First-principles data

According to r²SCAN, Ba₃O₅Si (space group I4/mcm) (evaluated at temperature T = 300 K) has a heat-capacity-weighted relative anharmonic linewidth (% of phonon frequency) of 4.7.
According to r2SCAN+U, Ni3Se4O10Cl2 (space group C2/m) (at 300 K) has a heat-capacity-weighted relative anharmonic linewidth (% of phonon frequency) of 4.0.
At the r2SCAN+rVV10 level, Hg(NH2)Cl (space group Pmma) (at 300 K) shows a heat-capacity-weighted relative anharmonic linewidth (% of phonon frequency) of 5.9.
According to r²SCAN, H₆PtSr₂ (space group Cmce) (evaluated at temperature T = 300 K) has a heat-capacity-weighted relative anharmonic linewidth (% of phonon frequency) of 2.9.
At the r²SCAN level, Na5Y4Si4O16F (space group I-4) (at 300 K) shows a heat-capacity-weighted relative anharmonic linewidth (% of phonon frequency) of 3.1.
According to r²SCAN, Ag6GeO4(SO4) (space group I41/amd) (at 300 K) has a heat-capacity-weighted relative anharmonic linewidth (% of phonon frequency) of 4.4.
At the r2SCAN+U level, Ni₂O₅S (space group C2/m) (evaluated at temperature T = 300 K) shows a heat-capacity-weighted relative anharmonic linewidth (% of phonon frequency) of 4.9.
At the r²SCAN level, O₇Rb₆Si₂ (space group P2₁/c) (evaluated at temperature T = 300 K) shows a heat-capacity-weighted relative anharmonic linewidth (% of phonon frequency) of 4.9.
According to r²SCAN, BaO₂₄P₆Zr₄ (space group R-3) (evaluated at temperature T = 300 K) has a heat-capacity-weighted relative anharmonic linewidth (% of phonon frequency) of 3.2.
At the r²SCAN level, B₂LaLiO₆Rb₂ (space group P2₁/c) (evaluated at temperature T = 300 K) shows a heat-capacity-weighted relative anharmonic linewidth (% of phonon frequency) of 3.4.
According to r²SCAN, K₃O₈P₂Tm (space group P2₁/m) (evaluated at temperature T = 300 K) has a heat-capacity-weighted relative anharmonic linewidth (% of phonon frequency) of 2.8.
At the r2SCAN+rVV10 level, Yb(OH)2Cl (space group Pnma) (at 300 K) shows a heat-capacity-weighted relative anharmonic linewidth (% of phonon frequency) of 1.8.